Task: estimate the PET-OMAD-S (machine-learned potential) result for PbZrO3 (PZO) in No. 11 (+1.2% uniaxial strain along [010]).
Answer: elastic strain energy 0.770 meV/atom and uniaxial stress (+ tensile, − compressive) 1.572 GPa

Q: What does PBEsol give for ordered Sn0.125Ge0.8125Si0.0625 in No. 156 (+5.4% shear strain between [0001] and [11-20])?
A: The elastic strain energy is 7.589 meV/atom and the τ_shear is 1.784 GPa.

Task: estimate the HSE06 result for AgZnIn2 in No. 166 (+1.2% biaxial strain in the (0001) plane).
Answer: elastic strain energy 2.195 meV/atom and direction-averaged in-plane stress σ_ip (positive for tension) 1.213 GPa

Task: estimate the PBEsol result for Fe7Ni in No. 65 (+3.6% biaxial strain in the (001) plane) (remark: doubtful).
Answer: elastic strain energy 28.03 meV/atom

Task: estimate the SevenNet-0 (machine-learned potential) result for BaMgCu2P2 in P-3m1 (+3% biaxial strain in the (10-10) plane, other dimensions held).
Answer: elastic strain energy 17.26 meV/atom and direction-averaged in-plane stress σ_ip (positive for tension) 4.438 GPa

Q: What does PET-MAD-S 1.6+D3(BJ) (machine-learned potential) give for monoclinic Ga2S3 in Cc (+1.12% shear strain between [001] and [010])?
A: The elastic strain energy is 0.229 meV/atom and the τ_shear is 0.306 GPa.

Task: estimate the r2SCAN result for CsGeTaS5 in No. 2 (+1.2% biaxial strain in the (001) plane).
Answer: elastic strain energy 0.848 meV/atom and direction-averaged in-plane stress σ_ip (positive for tension) 0.472 GPa

Task: estimate the LDA result for TiNbN2 in No. 123 (-0.8% biaxial strain in the (001) plane) (remark: doubtful).
Answer: elastic strain energy 3.395 meV/atom

Q: What does GFN1-xTB (tight binding) give for SC16 GaAs in Pa-3 (+1.6% biaxial strain in the (001) plane)?
A: The elastic strain energy is 3.806 meV/atom and the direction-averaged in-plane stress σ_ip (positive for tension) is 1.682 GPa.

Q: What does PBEsol give for TaN in P-62m (+1% uniaxial strain along [1-100])?
A: The elastic strain energy is 1.506 meV/atom and the uniaxial stress (+ tensile, − compressive) is 4.413 GPa.

Q: What does PBEsol give for Fe6GaTl in No. 123 (-0.75% biaxial strain in the (001) plane)?
A: The elastic strain energy is 0.673 meV/atom and the direction-averaged in-plane stress σ_ip (positive for tension) is -1.131 GPa.

Q: What does MACE-MPA-0+D3(BJ) (machine-learned potential) give for ZrTe5 in Cmcm (+0.75% shear strain between [001] and [010])?
A: The elastic strain energy is 0.011 meV/atom and the τ_shear is 0.015 GPa.

Q: What does PET-OMat-S (machine-learned potential) give for Ti4GeN2 in No. 63 (+1.5% uniaxial strain along [100])?
A: The elastic strain energy is 1.185 meV/atom and the uniaxial stress (+ tensile, − compressive) is 2.369 GPa.

Q: What does PBEsol give for vacancy-ordered double perovskite Rb2SeBr6 (-1.2% uniaxial strain along [111])?
A: The elastic strain energy is 0.371 meV/atom and the uniaxial stress (+ tensile, − compressive) is -0.279 GPa.

Q: What does PBEsol give for SrMgSi in No. 62 (-2% uniaxial strain along [100])?
A: The elastic strain energy is 2.993 meV/atom and the uniaxial stress (+ tensile, − compressive) is -1.924 GPa.

Task: estimate the PET-OMat-S (machine-learned potential) result for SrCaIrPtSn4 in No. 38 (-1% biaxial strain in the (001) plane).
Answer: elastic strain energy 1.986 meV/atom and direction-averaged in-plane stress σ_ip (positive for tension) -1.315 GPa

Q: What does SevenNet-l3i5 (machine-learned potential) give for Ba3Sr3Pb2SbGe3 in No. 5 (+2% biaxial strain in the (010) plane, other dimensions held)?
A: The elastic strain energy is 5.593 meV/atom and the direction-averaged in-plane stress σ_ip (positive for tension) is 1.189 GPa.

Q: What does SOGGA give for ordered Hg0.8Zn0.2Se0.2Te0.8 in No. 119 (-2% biaxial strain in the (001) plane)?
A: The elastic strain energy is 3.622 meV/atom and the direction-averaged in-plane stress σ_ip (positive for tension) is -0.912 GPa.

Q: What does PBEsol give for Mg2LaAs2 in No. 164 (+4.5% biaxial strain in the (0001) plane) (remark: doubtful)?
A: The elastic strain energy is 29.13 meV/atom.

Q: What does r2SCAN give for Ir3CuAl6 in P3m1 (+2% biaxial strain in the (0001) plane) (remark: doubtful)?
A: The elastic strain energy is 11.35 meV/atom.

Q: What does PET-OMat-S (machine-learned potential) give for ordered Ga1.5Al0.5NAs in No. 6 (+1% biaxial strain in the (001) plane)?
A: The elastic strain energy is 1.733 meV/atom and the direction-averaged in-plane stress σ_ip (positive for tension) is 1.660 GPa.

Task: estimate the r2SCAN result for Mg2Hg3Zn2Te7 in R3m (-0.75% biaxial strain in the (10-10) plane).
Answer: elastic strain energy 0.830 meV/atom and direction-averaged in-plane stress σ_ip (positive for tension) -0.514 GPa

Q: What does PBEsol give for χ-WCo3 (+2.4% biaxial strain in the (0001) plane) (remark: doubtful)?
A: The elastic strain energy is 23.71 meV/atom.

Q: What does SevenNet-l3i5 (machine-learned potential) give for FeB-type titanium monoboride (+4.5% uniaxial strain along [100])?
A: The elastic strain energy is 17.59 meV/atom and the uniaxial stress (+ tensile, − compressive) is 11.66 GPa.

Q: What does PET-OMAD-S (machine-learned potential) give for NiCuAl2 in No. 123 (+2% biaxial strain in the (001) plane)?
A: The elastic strain energy is 2.875 meV/atom and the direction-averaged in-plane stress σ_ip (positive for tension) is 2.001 GPa.

Task: estimate the MACE-MPA-0 (machine-learned potential) result for MnTiCl6 in No. 148 (+2.25% shear strain between [11-20] and [0001]).
Answer: elastic strain energy 0.706 meV/atom and τ_shear 0.416 GPa

Q: What does r2SCAN give for WCrNi in No. 74 (+2% biaxial strain in the (010) plane, other dimensions held) (remark: doubtful)?
A: The elastic strain energy is 19.05 meV/atom.

Task: estimate the spline MEAM (force field) result for Mo in Im-3m (-1.2% uniaxial strain along [001]).
Answer: elastic strain energy 2.604 meV/atom and uniaxial stress (+ tensile, − compressive) -4.427 GPa

Q: What does PET-MAD-S 1.6 (machine-learned potential) give for ZrAgZn in No. 189 (+2.4% shear strain between [0001] and [1-100])?
A: The elastic strain energy is 1.527 meV/atom and the τ_shear is 1.119 GPa.

Task: estimate the r2SCAN result for a free-standing 2D crystal of ZrSnS2Se2 (-1% biaxial strain in its plane).
Answer: elastic strain energy 2.322 meV/atom and average in-plane stress (tensile positive) -0.857 N/m

Q: What does r2SCAN+D3(BJ) give for C4H6Cl10Ge4 in No. 2 (-0.5% uniaxial strain along [010])?
A: The elastic strain energy is 0.001 meV/atom and the uniaxial stress (+ tensile, − compressive) is -0.057 GPa.

Q: What does PBEsol give for a sheet of CdBr2 (+2% uniaxial strain in its plane, at right angles to a shortest lattice vector, other dimensions held)?
A: The elastic strain energy is 1.381 meV/atom and the 2D uniaxial stress σ (positive in tension) is 0.548 N/m.